Computed values

Calculations on a Bi dopant on a Te site in W3TaSe7Te (P3m1, #156) (1 in every 4 substituted) with HSE06 yield a density of states within about 0.4 eV of the Fermi level of 0.147 states/eV per atom.
With MACE-MPA-0 (machine-learned potential), we obtain for Y2ScGa3O9 (P63) a bulk modulus of 162 GPa.
With PBEsol+DMFT, we obtain for Ni2Co4PtFe2 (C2/m, #12) a largest lasting moment of a d shell in the paramagnet of 2.137 μB and a largest instantaneous moment of a d shell of 2.543 μB.
With r2SCAN, we obtain for Sn4Au2Sr3 (C2/m, #12) a bulk modulus of 50 GPa.